DFT results

We ran DFT-PBEsol on CaNiPd3Ga6 (P-6m2) and found that its B_0 is 115 GPa.

When BiRhBr6 (C2) is calculated with HSE06+D3, the volume is 32.4 Å³ per atom.

When NbCo4Ag (F-43m) is calculated with AM05, the magnetic moment is 0.48 Bohr magnetons per atom.

When SrSnTeO6 (P312) is calculated with DFT-HSE06, the computed widest DOS gap near the Fermi level E_F is 4.566 eV and the computed gap between the highest occupied and lowest unoccupied levels is 4.566 eV.

When monoclinic aluminium niobate (C2/m) is calculated with DFT-HSE06, the volume is 11.7 Å³ per atom.

We ran DFT-r2SCAN on La2Cu5Au (Amm2) and found that its volume is 19.6 Å³ per atom.

When the (110) surface of beta-PtO2 (Pnnm) (6.4 Å film) is calculated with HSE12 (remark: doubtful: it includes the strain energy of another functional's geometry), the surface formation energy is 1.67 J m-2.

We ran MACE-MPA-0+D3(BJ) (machine-learned potential) on a S substitutional on O (S_O) (site 2 of 3) in KInGe2O6 (C2/c) (1 out of 24) and found that its ΔE_sub is 3.00 eV.

When an As substitutional on Sn (As_Sn) (site 3 of 3) in AuCu7Sn8 (P2/m) (1 out of 16) is calculated with DFT-PBEsol, the density of electronic states g(E) within roughly 0.4 eV on either side of the Fermi level is 0.337 states/eV per atom.

We ran DFT-r2SCAN on FeSnPb (Ima2) and found that its volume is 21.5 Å³ per atom.

We ran DFT-HSE06 on Ti2VCN2 (I4/mmm) and found that its density of electronic states g(E) within roughly 0.4 eV on either side of the Fermi level is 0.312 states/eV per atom.

We ran DFT-r2SCAN on Pd3NiGe4 (Pm) and found that its lattice parameter a is 5.710 Å, its cell parameter along the b axis is 3.503 Å and its length of lattice vector c is 6.179 Å.

We ran EV93 on a neutral Ta vacancy (Vac_Ta) (site 3 of 3) in Ta3TiVC5 (I4mm) (50-site supercell) and found that its density of electronic states g(E) within roughly 0.4 eV on either side of the Fermi level is 0.326 states/eV per atom.

When a neutral Zr vacancy (V_Zr) in Hf2Zr2NbS10 (P-3m1) (45-site supercell) is calculated with r2SCAN+SOC (remark: doubtful: the cells may differ in a second way, such as a distortion that only some of them made, so their differences needn't come from the stated change), the density of electronic states g(E) within roughly 0.4 eV on either side of the Fermi level is 0.114 states/eV per atom.

We ran DFT-HSE06 on MnFe3Co2 (Cmmm) and found that its density of electronic states g(E) within roughly 0.2 eV on either side of the Fermi level is 0.206 states/eV per atom, its near-E_F spin polarization is -7.59 % and its largest single-site spin moment (m_max) is 3.681 μ_B.

We ran MS1 on Hf4FeGa (P4/mcc) and found that its density of electronic states g(E) within roughly 0.4 eV on either side of the Fermi level is 1.031 states/eV per atom.

When an ultrathin sheet of Hf2Zr2VSe10 (C2/m) (2 monolayers) is calculated with optB88-vdW, the work function Φ is 5.77 eV.

When VMo (Fd-3m) is calculated with HISS, the density of electronic states g(E) within roughly 0.4 eV on either side of the Fermi level is 0.761 states/eV per atom.

We ran r2SCAN+SOC on the (101) face of ordered Ba2.5Ca0.5Mg2 (P4/mmm) (12.7-Å-thick slab) (remark: doubtful) and found that its density of electronic states g(E) within roughly 0.2 eV on either side of the Fermi level is 1.141 states/eV per atom.

We ran DFT-HSE06 on the (11-20) face of CaNbB4 (P6/mmm) (9.3-Å-thick slab) and found that its work function Φ is 3.61 eV.

We ran PBEsol+DMFT on La2RuZn4 (P4/nmm) and found that its largest persistent d-electron local moment in the paramagnet is 0.054 μ_B, its maximum instantaneous local moment of a d shell is 1.431 μ_B and its QP mass enhancement is 1.050.

We ran DFT-r2SCAN on the (10-10) face of TaRu5 (P-62m) (8.2-Å-thick slab) and found that its mean distance to the closest neighbouring atom is 2.586 Å, its slab thickness d between the centres of the outermost atoms is 6.725 Å and its shortest interatomic distance is 2.515 Å.

We ran DFT (LDA) on the (100) face of Ni2AgSn (Ama2) (4.4-Å-thick slab) and found that its work function Φ is 4.83 eV.

When Mg2GaAl3O8 (R3m) is calculated with DFT-HSE06, the median photon energy of the optical transitions is 14.41 eV.